First-principles data

Within DFT-LDA, ZrSn<sub>2</sub>S<sub>2</sub>Se<sub>4</sub> (space group Cm) (remark: doubtful: the gap is so narrow that the bands may be inverted) is found to have a direction-averaged hole mass m<sub>h</sub> (harmonic mean) of 0.388 m_e.
tetragonal Cu<sub>2</sub>CdGeSe<sub>4</sub> was studied in B1WC (remark: doubtful), where its calculated largest E<sub>g</sub> near the Fermi energy equals 0.711 eV. When it is measured, the band gap is 1.29 eV (stannite, 300 K, indirect).
Within DFT-LDA, ordered In<sub>0.2</sub>Al<sub>0.8</sub>As<sub>0.8</sub>Sb<sub>0.2</sub> (space group R3m) is found to have a direction-averaged hole mass m<sub>h</sub> (harmonic mean) of 0.204 m_e.
The (11-20) surface of BaSrIrGa (space group R3m) (8.7 Å film) was studied in DFT-LDA, where its calculated bandgap energy equals 0.0 eV.
A freestanding sheet of SnPS<sub>3</sub> (space group R-3) (1-layer slab) was studied in r2SCAN+rVV10, where its calculated E<sub>g</sub>^dir equals 2.186 eV.
A neutral Lu-on-Na antisite (site 1 of 2) in Na3LuCl6 (space group R-3) (30-atom cell, from the pure elements) was studied in SevenNet-l3i5 (machine-learned potential), where its defect formation enthalpy ΔH<sub>f</sub> equals 1.7 eV.
A Co<sub>Pt</sub> center in PtAgCu<sub>2</sub> (space group R-3m) (dopant: Co, 12.5%) was studied in r2SCAN meta-GGA (remark: doubtful), where its total magnetic moment per cell equals 2.289 μ_B.
Within HSE06 hybrid DFT, a (001) slab of BaCaSn (space group Pnma) (19.1 Å thick layer) is found to have a calculated bandgap energy of 0.7 eV.
Within HSE06 hybrid DFT, the (10-10) surface of Ti2ZnN (space group P63/mmc) (5.2 Å film) (remark: doubtful: it includes the strain energy of another functional's geometry) is found to have a γ<sub>surf</sub> of 2.2 J/m2.
Within HSEsol, a (10-10) slab of Nb<sub>2</sub>Co<sub>3</sub>Al (space group P6<sub>3</sub>/mmc) (12.6 Å thick layer) is found to have a calculated bandgap energy of 0.0 eV.
Within EV93, a Mn<sub>V</sub> center in VIn<sub>2</sub>AlO<sub>6</sub> (space group R3) (1 out of 4) is found to have a total magnetic moment per cell of 10.01 μ_B and a max. atomic spin moment m<sub>s</sub> of 4.244 μ_B.
Within r2SCAN meta-GGA, a Ta<sub>W</sub> center in ordered Rb<sub>1.5</sub>Na<sub>0.5</sub>WO<sub>4</sub> (space group P-3m1) (1 out of 6) is found to have a cell parameter a of 6.158 Å, a length of lattice vector c of 7.930 Å, an average distance from the impurity site to the 4 nearest atoms of 1.851 Å and a change in cell volume per atom of 0.644 %.
The (110) surface of Ta3MoSi2 (space group Fmm2) (6.5 Å film) was studied in DFT (PBEsol), where its density of states within about 0.2 eV of the Fermi energy equals 0.651 states/eV per atom.
Within r2SCAN+D3(BJ)-ATM, a (100) slab of Ti<sub>2</sub>VGe<sub>2</sub> (space group P4/mbm) (9.8 Å thick layer) is found to have a calculated bandgap energy of 0.0 eV.
Within HSE06 hybrid DFT, a film, in (110) orientation, of W<sub>3</sub>GeSi<sub>5</sub> (roughly 9 Å in thickness, outermost Ge sites occupied by Sn) is found to have a calculated bandgap energy of 0.0 eV.
Within vdW-DF-cx, a (100) slab of TaPd<sub>2</sub>Au<sub>6</sub> (space group C2/m) (11.7 Å thick layer) (remark: doubtful: it includes the strain energy of another functional's geometry) is found to have a γ<sub>surf</sub> of 1.4 J/m2.
Within r2SCAN meta-GGA, a neutral H<sub>i</sub> center in Ag<sub>4</sub>CuIn (space group Cm) (36-atom supercell, elemental reference states) is found to have a defect formation enthalpy ΔH<sub>f</sub> of 0.4 eV.
A freestanding sheet of SrHI (space group P4/nmm) (2 layers thick) was studied in rev-vdW-DF2, where its ionization potential (IP) equals 6.4 eV.
Within HISS, a (100) slab of Cs₂HgSnTe₄ (space group I4̄2m) (thickness t = 4.5 Å) is found to have a calculated bandgap energy of 2.5 eV.
Within HSE06 hybrid DFT, ordered TiV<sub>2</sub>Mo<sub>0.5</sub>W<sub>0.5</sub>Si<sub>2</sub> (space group Cm) is found to have a volume of 14 Å³/atom.
ordered NbAs<sub>0.125</sub>P<sub>0.875</sub> (space group P1) was studied in HSE06 hybrid DFT, where its calculated HOMO-LUMO energy gap ΔE<sub>HL</sub> equals 0.030 eV.
Within SOGGA, a (010) slab of Co<sub>5</sub>NiGa<sub>6</sub> (space group Cmmm) (18.1 Å thick layer) (remark: doubtful: it includes the strain energy of another functional's geometry) is found to have a γ<sub>surf</sub> of 1.8 J/m2.
Within MACE-MPA-0 (machine-learned potential), Lu<sub>3</sub>Sc<sub>3</sub>Se<sub>4</sub>S<sub>4</sub> (space group P-1) is found to have an aggregate shear-wave velocity V<sub>S</sub> of 2.526 km/s and an elastic-constant Debye temperature T<sub>D</sub> of 292.9 K.
A film, in (001) orientation, of ordered Mg<sub>0.2</sub>Cd<sub>0.8</sub>O (roughly 9 Å in thickness, outermost Cd sites occupied by Zn) was studied in HSE12s, where its calculated bandgap energy equals 2.3 eV.
The (10-10) surface of Rh2Co (space group P-3m1) (6.8 Å film) was studied in HSE06 hybrid DFT, where its net spin moment equals 1.6 μB/atom.
A neutral Sc-on-Ga antisite (site 2 of 3) in Sc4PdGa3 (space group Pmm2) (32-atom cell) was studied in r2SCAN-L, where its density of states within about 0.4 eV of the Fermi energy equals 0.821 states/eV per atom.
Within SevenNet-l3i5 (machine-learned potential), Ga substituting for Sn in SrCaNi4Sn2 (space group P-6m2) (1 in 8) is found to have a substitution energy E<sub>sub</sub> of -0.1 eV.
Ag<sub>2</sub>ZnBr<sub>4</sub> (space group P-42m) was studied in r2SCAN meta-GGA, where its volume equals 31 Å³/atom.
A (001) slab of LuNiAl<sub>2</sub> (space group Cmcm) (16.9 Å thick layer) was studied in r2SCAN-L, where its density of states within about 0.2 eV of the Fermi energy equals 0.519 states/eV per atom.
A Cl<sub>S</sub> center (next to 3 Mo) in TaMoS<sub>4</sub> (space group P-6m2) (1 out of 16) was studied in r2SCAN+rVV10 (remark: doubtful: it includes the strain energy of another functional's geometry), where its substitution energy E<sub>sub</sub> equals 0.6 eV.
Within r2SCAN+D4+SOC, CsHg<sub>2</sub>GaTe<sub>4</sub> (space group I222) is found to have a direction-averaged hole mass m<sub>h</sub> (harmonic mean) of 0.803 m_e.
Within DFT (PBEsol), Pd5Au (space group C2/m) is found to have a volume of 15 Å³/atom.